{"formula": "Zr2Sn2PtS10", "sg": "P-3m1", "case": "P = 0.5 GPa", "xc": "PET-OMat-S+D3(BJ) (machine-learned potential)", "remark": "without LO-TO splitting", "ω_max(Γ) [cm⁻¹]": 367}
{"formula": "Hg2Mg2Se3Te", "sg": "P-4m2", "case": "(100) in-plane biaxial strain of +0.8%", "xc": "PET-MAD-S 1.6 (machine-learned potential)", "remark": "without LO-TO splitting", "ω_max(Γ) [cm⁻¹]": 296}
{"formula": "K2TeO3", "sg": "Cc", "xc": "PBEsol", "remark": "without LO-TO splitting", "ω_max(Γ) [cm⁻¹]": 702}
{"formula": "LaH2Br", "sg": "R-3m", "case": "at 1.5 GPa", "xc": "HSE06+D3", "remark": "without LO-TO splitting", "ω_max(Γ) [cm⁻¹]": 1148}
{"formula": "AgScS2", "sg": "P3m1", "xc": "r²SCAN", "remark": "without LO-TO splitting", "ω_max(Γ) [cm⁻¹]": 357}
{"formula": "NiV", "sg": "Pm-3m", "xc": "HSEsol", "remark": "without LO-TO splitting", "ω_max(Γ) [cm⁻¹]": 293}
{"formula": "Cu4TiTe4", "sg": "I-42m", "case": "P = 4 GPa", "xc": "PBEsol", "remark": "without LO-TO splitting", "ω_max(Γ) [cm⁻¹]": 299}
{"formula": "Ag2Rh5", "sg": "I4/mmm", "case": "+3% uniaxial strain along [001]", "xc": "r²SCAN", "remark": "without LO-TO splitting", "ω_max(Γ) [cm⁻¹]": 223}
{"formula": "Mg3Zn2HgS6", "sg": "P3m1", "xc": "r²SCAN", "remark": "without LO-TO splitting", "ω_max(Γ) [cm⁻¹]": 412}
{"formula": "WTiAl10", "sg": "P312", "xc": "PET-OMat-S (machine-learned potential)", "remark": "without LO-TO splitting", "ω_max(Γ) [cm⁻¹]": 373}
{"formula": "Cd2SeTe", "sg": "P3m1", "xc": "SG4", "remark": "without LO-TO splitting", "ω_max(Γ) [cm⁻¹]": 188}
{"formula": "Pd4Au", "sg": "Immm", "case": "(010) in-plane biaxial strain of +0.5%", "xc": "r²SCAN", "remark": "without LO-TO splitting", "ω_max(Γ) [cm⁻¹]": 197}
{"formula": "Sc2SeS", "sg": "R-3m", "xc": "MACE-MPA-0 (machine-learned potential)", "remark": "without LO-TO splitting", "ω_max(Γ) [cm⁻¹]": 317}
{"formula": "Sr2ScTaO6", "sg": "P4/mmm", "case": "lattice fixed to that of Ba2ScTaO6", "xc": "MACE-MPA-0 (machine-learned potential)", "remark": "without LO-TO splitting", "ω_max(Γ) [cm⁻¹]": 753}
{"formula": "SnZnSe2", "sg": "P6_3mc", "case": "lattice fixed to that of SnZnS2", "xc": "r2SCAN+rVV10", "remark": "without LO-TO splitting", "ω_max(Γ) [cm⁻¹]": 275}
{"formula": "ScGa4AlSb6", "sg": "P3m1", "xc": "PET-OMAD-S (machine-learned potential)", "remark": "without LO-TO splitting", "ω_max(Γ) [cm⁻¹]": 317}
{"formula": "Sc2SiGeO7", "sg": "Cm", "case": "(001) in-plane biaxial strain of -0.75%", "xc": "r²SCAN", "remark": "without LO-TO splitting", "ω_max(Γ) [cm⁻¹]": 1110}
{"formula": "WMoIrCo", "sg": "Pmmm", "xc": "HSE06", "remark": "without LO-TO splitting", "ω_max(Γ) [cm⁻¹]": 238}
{"formula": "AlAsO4", "sg": "Cmcm", "xc": "PBEsol", "remark": "without LO-TO splitting", "ω_max(Γ) [cm⁻¹]": 916}
{"formula": "TaMnIrAl", "sg": "F-43m", "case": "uniaxially strained by -0.75% along [111]", "xc": "HSE06", "remark": "without LO-TO splitting", "ω_max(Γ) [cm⁻¹]": 331}
{"formula": "CuAsSe", "sg": "P-3m1", "xc": "PET-OMat-S (machine-learned potential)", "remark": "without LO-TO splitting", "ω_max(Γ) [cm⁻¹]": 240}
{"formula": "BaSiP2O8", "sg": "C2/m", "xc": "r2SCAN+D4", "remark": "without LO-TO splitting", "ω_max(Γ) [cm⁻¹]": 1218}
{"formula": "Tl4Pt2S2TeSe", "sg": "Cm", "xc": "r²SCAN", "remark": "without LO-TO splitting", "ω_max(Γ) [cm⁻¹]": 300}
{"formula": "MnAu2", "sg": "Immm", "case": "lattice fixed to that of MnPt2", "xc": "PBEsol", "remark": "without LO-TO splitting", "ω_max(Γ) [cm⁻¹]": 250}